With ωB97M-V/SMD//B3LYP-D4, we obtain for the aqueous cleavage of the Ga-N bond of Ga(OH)₂(H₂O)-NHGa(OH)₂(H₂O) (a cluster model of GaN) by H₂O₂ (keeping its O-O bond) (pathway with the entering group first bound to the metal, at 1 M etchant with 3 more explicit waters) (remark: this method missed its lab check; includes the metal's uptake of water; the metal may hold too few waters; forms with a further bridge, which can be much lower, were left out) an electronic energy of the intermediate relative to the separated reactants (with the bond whole and a new group other than water on the metal) of -83.3 kJ/mol and an electronic energy of the product complex relative to the separated reactants of -90.1 kJ/mol.

Calculations on an O atom (bonded to 2 In and 1 Zn; to 3 In and 1 Zn without the defect; 1.62 Å from the defect) at interstitial H (charge -1; as a hydroxyl; nearest metals Zn at 2.6 Å, Zn at 2.6 Å, In at 2.6 Å, In at 2.8 Å and In at 2.8 Å) in amorphous In-Ga-Zn oxide (In:Ga:Zn = 2:1:3) with DFT-r2SCAN (remark: such values missed their lab check; a learned potential made the glass; it may ionize in a larger cell; metals trap two of the electrons, and in HSE06 such forms are almost never as stable as charge +1; includes a lasting rearrangement of the glass) yield a quadrupole coupling C_Q of ¹⁷O of 3.51 MHz and a field-gradient asymmetry η of 0.32.

With r2SCAN + T-matrix and Boltzmann transport, we obtain for an arsenic interstitial defect in wurtzite BeO (net charge +3 per defect, number density 1 x 10^20/cm^3, scattering by free charge carriers excluded) (remark: this method missed its lab check on dopants that give free carriers; the defect's scattering is probably a little low) a mean phonon-defect scattering rate (3 THz) of 17 ns⁻¹, a mean phonon-defect scattering rate (4 THz) of 290 ns⁻¹, a mean phonon-defect scattering rate (6 THz) of 190 ns⁻¹, a mean phonon-defect scattering rate (8 THz) of 260 ns⁻¹, a mean phonon-defect scattering rate (12 THz) of 270 ns⁻¹ and a mean phonon-defect scattering rate (16 THz) of 310 ns⁻¹.

Calculations on the band of the umbrella of CH3 bonded to Mg and Si (one mode per cell) at the reacting site after the step SiMe3(NMe2) → SiMe3* + NMe2* on bare MgO(100) (1.4 nm² cell) with r2SCAN+rVV10 (remark: not checked against measurements; the product may have lower forms) yield an infrared intensity (per cell, field normal to the surface) of 2.7 km/mol.

With DFT-r2SCAN, we obtain for the complex formed by boron at the gallium position and indium at the gallium position in wurtzite GaN [No. 186] (charge 0, C1 symmetry, local vibrational mode: the 2nd highest of 7 found about its light atoms) (remark: the defect has a further local mode, which wasn't calculated; may lie within the host's longitudinal optical band) a harmonic wavenumber of 762 cm-1 and a harmonic wavenumber (¹⁰B in place of ¹¹B at the defect's B) of 776 cm-1.

With PBEsol ΔSCF on r2SCAN+rVV10 geometries, we obtain for a Si atom (bonded to 2 H and 2 I, and to N of the surface) of intact adsorbed SiH2I2 on TaN(100) (cubic, clean, distorted) (adsorbate coverage of 0.65 per nm²) (remark: not checked against measurements; the thin slab distorts; the surface is metastable, as it has a lower form; the slab is probably too thin, so it may be 0.4 eV off; at best metastable, as a reacted form is lower) a core-level Si 2p3/2 binding-energy shift (relative to Si bonded to 2 H and 2 I in gaseous SiH2I2, after adding the adsorbate-free surface's work function) of -2.81 eV.

With r2SCAN molecular dynamics, we obtain for a recoiling Se atom in WSe2 (2H polytype, bonded to 3 W, 150-atom cell at 0 K, at r2SCAN+rVV10's lattice, kicked along [0.8 -1 0.2 -0.14], 60° from pointing at a bonded neighbour, on a line that passes 1.5 Å from the Se atom 3.0 Å ahead) (remark: not checked against measurements; may be off, as a trajectory didn't conserve energy well; from the kinematics of one head-on collision with a free atom) a minimum H ion energy to give the threshold recoil (for any lasting damage) of 301 eV, a minimum He ion energy to give the threshold recoil (for any lasting damage) of 81.7 eV, a minimum B ion energy to give the threshold recoil (for any lasting damage) of 35.4 eV, a minimum F ion energy to give the threshold recoil (for any lasting damage) of 24.0 eV, a minimum Ar ion energy to give the threshold recoil (for any lasting damage) of 16.8 eV and a minimum As ion energy to give the threshold recoil (for any lasting damage) of 15.0 eV.

With HSE06-D3(BJ)//r2SCAN+rVV10, we obtain for the etch step *GaCl2 + Cl2(g) → *GaCl2-Cl + Cl (on 1 P), where Cl is shared with Ga (Cl2 splitting its Cl-Cl bond; once the site has reacted with 2 Cl2) on clean (110) facet of GaP (in-plane cell area of 1.25 nm²) (remark: not checked against measurements) a reaction energy (from the separated reactants to the product) of -3.09 eV.